DFT results

Crystal, Symmetry, Case, Method, Remark, Result
C₅FeO₅, "C2/c, no. 15", "biaxial ε∥ = +2%, (001) plane", rVV10, doubtful: two programs disagree under rVV10, harmonic average of the effective mass of holes over crystal directions 6.223 m₀
ordered Sn₀.₂Si₀.₈, "Imm2, no. 44", -, r2SCAN meta-GGA, -, E_form 0.10 eV atom⁻¹
Ca₄RuO₆ (calcium ruthenium oxide), "R3̄c, no. 167", -, MACE-MPA-0 (machine-learned potential), -, atomic volume 13.1 A^3/atom
Mo₂AuSe₄ (molybdenum gold selenide), "Fd3̄m, no. 227", -, DFT (PBEsol), not the ground state; without LO-TO splitting, top zone-centre optical mode 253 1/cm
intermetallic Ca₂Pd₂Zn, "Immm, no. 71", -, r2SCAN meta-GGA, -, atomic volume 21.2 A^3/atom
intermetallic SrAu₂Ga₂, "P4/nmm, no. 129", at 4 GPa, HSE06 hybrid DFT, -, density of states within about 0.2 eV of the Fermi energy 0.360 states/eV per atom
monoclinic benzene (C6H6), P21/c, at 2 GPa, HSE06+D3, doubtful: two programs disagree under rVV10, volumetric strain -13.54 %
intermetallic CoNi₄Cu₃, "P2/m, no. 10", -, WC, -, net magnetization 0.42 Bohr magnetons per atom
W₂Mo₂S₂Te₅Se, "Cm, no. 8", "biaxial ε∥ = +3%, (001) plane", CHGNet 0.3.0+D3(BJ) (machine-learned potential), -, atomic volume 22.9 A^3/atom
K₃TeO₄F, "P4̄3m, no. 215", -, r2SCAN meta-GGA, doubtful, harmonic average of the effective mass of holes over crystal directions 5.092 m₀
Ba4O2TeSe, Amm2, -, DFT (PBEsol), -, E_form -2.24 eV atom⁻¹
Y₂Cu₂S (yttrium copper sulfide), "P6̄m2, no. 187", -, PET-OMat-S (machine-learned potential), -, lowest q = 0 optical phonon frequency ν_opt (minus sign if imaginary) 70.72 1/cm